Calculated properties

compound, system, method, result
(001)-oriented Si with an otherwise Cl-saturated 2×1 surface reconstruction, "reaction SiH2Br2(g) → SiH2Br* + Br* (dissociative adsorption) at the two atoms of one dimer (bare Si and bare Si), simulation cell of area 2.36 nm²", r2SCAN+rVV10, zero-point correction to the activation barrier (from the adsorbed state) -0.01 eV; zero-point correction to the transition-state energy (relative to the separated reactants) 0.00 eV; zero-point correction to the adsorption energy before reaction 0.01 eV; zero-point correction to the reaction energy (from the separated reactants to the product) 0.04 eV
α-cristobalite SiO2(101) surface with a single-silanol density of 4.9 nm⁻², "reaction Hf-O-H* + SiMe3(NMe2) → Hf-O-SiMe3* + HNMe2 (next cycle's ligand exchange; following O-H* + HfCl4 → O-HfCl3* + HCl and then O-HfCl3* + H2O → O-HfCl2(OH)* + HCl and then O-HfCl2(OH)* + H2O → O-HfCl(OH)2* + HCl and then O-HfCl(OH)2* + H2O → O-Hf(OH)3* + HCl; the grafted Hf is bonded to one O and one OH of the surface), surface supercell of 1.63 nm²", r2SCAN+rVV10, zero-point correction to the activation barrier (from the adsorbed state) 0.08 eV; zero-point correction to the transition-state energy (relative to the separated reactants) 0.08 eV; zero-point correction to the adsorption energy before reaction 0.00 eV; zero-point correction to the reaction energy (from the separated reactants to the separated products) 0.09 eV
Si(001)-(2×1)-Cl surface, "reaction Si2H6(g) + Cl* → SiH3* + SiH3Cl(g) (exchange with a surface group; the two bonds swap partners) at a surface Ge atom next to Si, surface supercell of 2.36 nm²", r2SCAN+rVV10, zero-point correction to the activation barrier (from the adsorbed state) -0.01 eV; zero-point correction to the transition-state energy (relative to the separated reactants) 0.01 eV; zero-point correction to the adsorption energy before reaction 0.02 eV; zero-point correction to the reaction energy (from the separated reactants to the separated products) 0.04 eV